Within rVV10, ZnSbI [Cmcm, No. 63] is found to have a volume per atom of 34.8 Å³/atom.